First-principles data

DFT-LDA run on MgPd2As (Fm-3m) finished: elastic tensor component C44 = 51.44 GPa, VRH Poisson's ratio = 0.399, polycrystalline longitudinal sound velocity = 4.567 km/s, polycrystalline shear wave velocity = 1.872 km/s, elastic Debye temperature θD = 255.8 K
PET-OMAD-S (machine-learned potential) run on tetragonal MgPt2Ta (P4/mmm) finished: elastic tensor component C44 = 105.0 GPa, VRH Poisson's ratio = 0.288, polycrystalline longitudinal sound velocity = 4.155 km/s, polycrystalline shear wave velocity = 2.266 km/s, elastic Debye temperature θD = 300.5 K
PET-OMat-S (machine-learned potential) run on tetragonal Co2PtTi3 (P4/mmm) finished: elastic tensor component C44 = 54.70 GPa, VRH Poisson's ratio = 0.363, polycrystalline longitudinal sound velocity = 5.144 km/s, polycrystalline shear wave velocity = 2.388 km/s, elastic Debye temperature θD = 332.6 K
PET-OMAD-S (machine-learned potential) run on trigonal CGeSi4 (P3m1) finished: elastic tensor component C44 = 51.12 GPa, VRH Poisson's ratio = 0.257, Vickers hardness HV from an empirical formula = 8.703 GPa, polycrystalline longitudinal sound velocity = 7.414 km/s, polycrystalline shear wave velocity = 4.241 km/s, elastic Debye temperature θD = 545.5 K
DFT (PBEsol) run on trigonal Cd3HgSTe3 (P3m1) finished: elastic tensor component C44 = 11.79 GPa, VRH Poisson's ratio = 0.361, polycrystalline longitudinal sound velocity = 3.160 km/s, polycrystalline shear wave velocity = 1.475 km/s, elastic Debye temperature θD = 156.1 K
DFT (PBEsol) run on rhombohedral AsGaO3 (R3m) finished: elastic tensor component C44 = 8.24 GPa
SevenNet-0 (machine-learned potential) run on tetragonal AuNi2Pt3 (P4/mmm) finished: elastic tensor component C44 = 41.99 GPa, VRH Poisson's ratio = 0.389, polycrystalline longitudinal sound velocity = 3.929 km/s, polycrystalline shear wave velocity = 1.675 km/s, elastic Debye temperature θD = 230.4 K
DFT (r2SCAN) run on rhombohedral S12TeY6 (R-3) finished: elastic tensor component C44 = 26.29 GPa, VRH Poisson's ratio = 0.344, polycrystalline longitudinal sound velocity = 5.135 km/s, polycrystalline shear wave velocity = 2.505 km/s, elastic Debye temperature θD = 290.8 K
DFT (PBEsol) run on rhombohedral Se3SiSn (R-3) finished: elastic tensor component C44 = 24.20 GPa, highest Γ-point phonon frequency of the simulation cell = 358.8 cm-1, VRH Poisson's ratio = 0.303, polycrystalline longitudinal sound velocity = 3.574 km/s, polycrystalline shear wave velocity = 1.900 km/s, elastic Debye temperature θD = 218.3 K
PET-MAD-S 1.6 (machine-learned potential) run on Ga5AlN4As2 (P3m1) finished: elastic tensor component C44 = 59.17 GPa, VRH Poisson's ratio = 0.301, polycrystalline longitudinal sound velocity = 6.058 km/s, polycrystalline shear wave velocity = 3.231 km/s, elastic Debye temperature θD = 441.4 K
PET-MAD-S 1.6 (machine-learned potential) run on hexagonal CHfNV (P-6m2) finished: elastic tensor component C44 = 132.3 GPa, VRH Poisson's ratio = 0.240, polycrystalline longitudinal sound velocity = 6.754 km/s, polycrystalline shear wave velocity = 3.949 km/s, elastic Debye temperature θD = 599.0 K
PET-OMAD-S (machine-learned potential) run on PdAl2Se4 (I-42m) finished: elastic tensor component C44 = 14.72 GPa, VRH Poisson's ratio = 0.342
PET-OMat-S (machine-learned potential) run on tetragonal GaMgPt2 (P4/mmm) finished: elastic tensor component C44 = 58.49 GPa, VRH Poisson's ratio = 0.324, polycrystalline longitudinal sound velocity = 4.157 km/s, polycrystalline shear wave velocity = 2.123 km/s, elastic Debye temperature θD = 284.8 K
HISS run on InB2P2Sb (P3m1) finished: elastic tensor component C44 = 67.13 GPa, VRH Poisson's ratio = 0.214, Vickers hardness HV from an empirical formula = 11.26 GPa, polycrystalline longitudinal sound velocity = 6.427 km/s, polycrystalline shear wave velocity = 3.876 km/s, elastic Debye temperature θD = 488.2 K
GFN1-xTB (tight binding) run on rhombohedral Al4As5B (R3m) finished: elastic tensor component C44 = 21.40 GPa, VRH Poisson's ratio = 0.350, Vickers hardness HV from an empirical formula = 3.994 GPa, polycrystalline longitudinal sound velocity = 5.290 km/s, polycrystalline shear wave velocity = 2.540 km/s, elastic Debye temperature θD = 313.3 K
PET-OMat-S (machine-learned potential) run on trigonal In4NP2Sb (P3m1) finished: elastic tensor component C44 = 19.62 GPa, VRH Poisson's ratio = 0.325, Vickers hardness HV from an empirical formula = 3.211 GPa, polycrystalline longitudinal sound velocity = 3.943 km/s, polycrystalline shear wave velocity = 2.006 km/s, elastic Debye temperature θD = 226.5 K
PET-MAD-S 1.6 (machine-learned potential) run on tetragonal BiOPSr4 (I4mm) finished: elastic tensor component C44 = 26.05 GPa, VRH Poisson's ratio = 0.215, polycrystalline longitudinal sound velocity = 4.032 km/s, polycrystalline shear wave velocity = 2.430 km/s, elastic Debye temperature θD = 259.2 K
PET-OMAD-S (machine-learned potential) run on Pt2CuAl (P4/mmm) finished: elastic tensor component C44 = 96.05 GPa, VRH Poisson's ratio = 0.313, polycrystalline longitudinal sound velocity = 4.610 km/s, polycrystalline shear wave velocity = 2.405 km/s, elastic Debye temperature θD = 335.6 K
PET-OMAD-S (machine-learned potential) run on tetragonal NbTa2W5 (I4/mmm) finished: elastic tensor component C44 = 81.87 GPa, VRH Poisson's ratio = 0.350, polycrystalline longitudinal sound velocity = 4.513 km/s, polycrystalline shear wave velocity = 2.169 km/s, elastic Debye temperature θD = 286.3 K
hybrid DFT (HSE06) run on rhombohedral Br2MgSr (R-3m) finished: elastic tensor component C44 = -0.08 GPa
PET-OMat-S (machine-learned potential) run on hexagonal MoSiTi (P-62m) finished: elastic tensor component C44 = 90.17 GPa, VRH Poisson's ratio = 0.304, polycrystalline longitudinal sound velocity = 6.863 km/s, polycrystalline shear wave velocity = 3.645 km/s, elastic Debye temperature θD = 490.0 K
SG4 run on tetragonal Cd3Hg2SeTe4 (I-4m2) finished: elastic tensor component C44 = 18.04 GPa, VRH Poisson's ratio = 0.361, polycrystalline longitudinal sound velocity = 3.007 km/s, polycrystalline shear wave velocity = 1.403 km/s, elastic Debye temperature θD = 146.3 K
MACE-MPA-0 (machine-learned potential) run on RhCu2In (I-4m2) finished: elastic tensor component C44 = 62.18 GPa, VRH Poisson's ratio = 0.355, polycrystalline longitudinal sound velocity = 4.320 km/s, polycrystalline shear wave velocity = 2.047 km/s, elastic Debye temperature θD = 279.4 K
DFT (PBEsol) run on cubic O4PbSr3 (Pm-3m) finished: elastic tensor component C44 = 47.48 GPa, VRH Poisson's ratio = 0.264, polycrystalline longitudinal sound velocity = 5.064 km/s, polycrystalline shear wave velocity = 2.869 km/s, elastic Debye temperature θD = 370.1 K
PET-OMat-S (machine-learned potential) run on TlPbI3 (R-3) finished: elastic tensor component C44 = 4.35 GPa, VRH Poisson's ratio = 0.377, polycrystalline longitudinal sound velocity = 1.771 km/s, polycrystalline shear wave velocity = 0.786 km/s, elastic Debye temperature θD = 72.36 K
PET-MAD-S 1.6 (machine-learned potential) run on tetragonal FH2K2Rb (I4/mmm) finished: elastic tensor component C44 = 9.81 GPa, VRH Poisson's ratio = 0.223, polycrystalline longitudinal sound velocity = 3.995 km/s, polycrystalline shear wave velocity = 2.386 km/s, elastic Debye temperature θD = 279.8 K
PET-MAD-S 1.6 (machine-learned potential) run on rhombohedral AlGa3In3Sb7 (R3m) finished: elastic tensor component C44 = 21.25 GPa, VRH Poisson's ratio = 0.276, Vickers hardness HV from an empirical formula = 3.583 GPa, polycrystalline longitudinal sound velocity = 3.773 km/s, polycrystalline shear wave velocity = 2.100 km/s, elastic Debye temperature θD = 220.2 K
PET-OMat-S+D3(BJ) (machine-learned potential) run on tetragonal Al3CuP2Te2 (P-4m2) finished: elastic tensor component C44 = 41.72 GPa, VRH Poisson's ratio = 0.303, polycrystalline longitudinal sound velocity = 5.262 km/s, polycrystalline shear wave velocity = 2.799 km/s, elastic Debye temperature θD = 326.3 K
PET-OMAD-S (machine-learned potential) run on tetragonal ordered Na0.5Rb0.5Au (P4/mmm) finished: elastic tensor component C44 = 13.37 GPa, VRH Poisson's ratio = 0.310
DFT (PBEsol) run on trigonal AgCs2I6La (P-3m1) finished: elastic tensor component C44 = -0.51 GPa
PET-OMat-S (machine-learned potential) run on hexagonal CdPt3 (P-6m2) finished: elastic tensor component C44 = 31.10 GPa, VRH Poisson's ratio = 0.396, polycrystalline longitudinal sound velocity = 3.697 km/s, polycrystalline shear wave velocity = 1.532 km/s, elastic Debye temperature θD = 202.8 K
DFT (PBEsol) run on tetragonal ordered InSb0.5As0.5 (P-4m2) finished: elastic tensor component C44 = 29.35 GPa, VRH Poisson's ratio = 0.300, Vickers hardness HV from an empirical formula = 3.380 GPa, polycrystalline longitudinal sound velocity = 3.728 km/s, polycrystalline shear wave velocity = 1.992 km/s, elastic Debye temperature θD = 210.0 K